Calculated properties

Task: estimate the ωB97M(2) with measured sublimation enthalpies result for the reaction CoCp2(g) + 10 O2(g) → Co(s) + 10 CO2(g) + 5 H2(g) (remark: the same calculation in ωB97M-V missed its lab check).
Answer: reaction enthalpy at 298 K -41.93 eV

Task: estimate the ωB97M-V with measured sublimation enthalpies and rev-vdW-DF2's formation energy of the solid result for the reaction 2 Ni(iPr-amd)2(g) + 6 Al(CH3)2Cl(g) → Ni2Al3(s) + 3 Al(CH3)Cl2(g) + 2 HiPr-amd(g) + 2 CH3CHCH2(g) + 2 CH3CCH(g) + 2 CH3CN(g) + 7/2 C2H2(g) + 2 HCN(g) + 12 H2(g) (HiPr-amd: N,N'-diisopropylacetamidine, iPr-amd: N,N'-diisopropylacetamidinate) (remark: this method missed its lab check).
Answer: reaction enthalpy at 298 K 16.78 eV

Q: What does CCSD(T) with measured sublimation enthalpies and rev-vdW-DF2's formation energy of the solid give for the reaction Ni(CH2CHCH2)Cp(g) + 2 Al(CH3)3(g) → NiAl(s) + 1/8 Al(CH3)2Cp(g) + 7/8 Al(CH2CHCH2)(CH3)2(g) + CpH(g) + 15/8 C2H4(g) + 7/4 H2(g)?
A: The reaction enthalpy at 298 K is 0.53 eV.

Q: What does CCSD(T) with measured sublimation enthalpies give for the reaction Rh(hfac)(CO)2(g) + 7/4 O3(g) → Rh(s) + 5/4 CF4(g) + 23/4 CO(g) + 7/4 O2(g) + HF(g) (hfac: hexafluoroacetylacetonate)?
A: The reaction enthalpy at 298 K is -5.00 eV.

Q: What does ωB97M-V with measured sublimation enthalpies and rev-vdW-DF2's formation energy of the solid give for the reaction 3 NiCp(NO)(g) + AlCl3(g) → Ni3Al(s) + 6 C2H2(g) + 3 CO(g) + 3/2 N2(g) + 3 HCl(g) (remark: this method missed its lab check)?
A: The reaction enthalpy at 298 K is 4.20 eV.

Q: What does ωB97M-V with measured sublimation enthalpies give for the reaction PtF6(g) + 3 chd(g) → Pt(s) + 3 C6H6(g) + 6 HF(g) (chd: 1,3-cyclohexadiene) (remark: this method missed its lab check)?
A: The reaction enthalpy at 298 K is -11.98 eV.

Q: What does ωB97M(2) with measured sublimation enthalpies give for the reaction NiCp2(g) + 5 N2H4(g) → Ni(s) + 10 HCN(g) + 10 H2(g) (remark: the same calculation in ωB97M-V missed its lab check)?
A: The reaction enthalpy at 298 K is 6.45 eV.

Task: estimate the CCSD(T) with measured sublimation enthalpies and rev-vdW-DF2's formation energy of the solid result for the formation of Ti5Si3(s) + 10 C6H6(g) + 3 SiH2Cl2(g) + 6 H2(g) from 5 Ti(C6H6)2(g) + 6 SiH3Cl(g).
Answer: reaction enthalpy at 298 K -6.26 eV